First-principles data

Calculations on the transition state of the gas-phase protolysis Ti(N(CH3)2)3Cp + HI → Ti(N(CH3)2)3I + CpH (on the S = 0 spin surface) with ωB97X-D3(BJ) yield a bond-breaking Ti···C distance of 2.47 Å, a Mayer bond order of the breaking Ti–C bond of 1.08, a bond-breaking H···I distance of 2.47 Å, a Mayer bond order of the breaking H–I bond of 0.20, a d(Ti–I) of the forming bond of 5.46 Å and a Mayer bond order of the forming Ti-I bond of 0.02.

Calculations on the transition state of the gas-phase ligand exchange TiCpCl3 + AlH3 → TiHCl3 + AlH2Cp (singlet path, step 1 of 2) with ωB97X-D3(BJ) yield a Ti-C internuclear distance for the bond broken in going from reactants to products of 2.33 Å, a MBO of the Ti–C bond that breaks in the reaction of 2.06, an Al-H internuclear distance for the bond broken in going from reactants to products of 1.57 Å, a MBO of the Al–H bond that breaks in the reaction of 0.84, a Ti-H bond distance (bond that forms during the reaction) of 2.57 Å and a Ti–H Mayer BO (bond made in the reaction) of 0.12.